DFT results

When the Nb_Al defect in alpha-alumina (R-3c) (charge -1, spin 3/2, about C3 symmetry, nucleus: O with 3 Al at 1.81 to 1.98 Å and 1 Nb at 2.16 Å, 2.16 Å from the atom with the most spin, mean of 3 alike) is calculated with r2SCAN on HSE06 geometries (remark: in a test radical the isotropic part was over 25% off the all-electron value), the ¹⁷O hyperfine coupling (Axx + Ayy + Azz)/3 is -3.85 MHz and the electron–nuclear dipolar coupling constant T for ¹⁷O (A∥ = A_iso + 2T) is 1.19 MHz. We ran r2SCAN+rVV10 on the band of the bend of NH bonded to two Si (2 modes per cell) at the reacting site before the step Ru(chd)(CO)3 → Ru(chd)(CO)2* + CO (chd = 1,3-cyclohexadiene) on β-Si3N4(0001) with 6.0 NH2/nm² and 6.0 NH/nm² (A_cell = 1.5 nm²) (remark: not checked against measurements) and found that its infrared intensity per cell for polarization perpendicular to the surface is 25 km/mol. We ran r2SCAN+rVV10 on a rearranged form of amorphous SiO2 with F, after adsorbing 4.1 HF per nm² (1.45 nm² cell) (remark: a rebuilt layer, which a real surface needn't reach; one patch of a glass that a learned potential made) and found that its number of broken back bonds per cell is 8. When aqueous hydrolysis of the silicon–nitrogen bond by H2O in silicon nitride modeled as the SiF3-N(SiH3)2 cluster (microsolvated with 1 extra H2O, in neat H2O, associative (via adduct)) is calculated with r2SCAN-D4/SMD//B3LYP-D4 (remark: this method missed its lab check; ωB97M-V's Si-N barriers are far below those from measured etch rates), the activation free energy at 25 °C (largest rise from the reactants or any earlier minimum) is 52.0 kJ/mol and the per-bond log10 TST rate (rate in s⁻¹) in water alone at T = 25 °C is 3.7.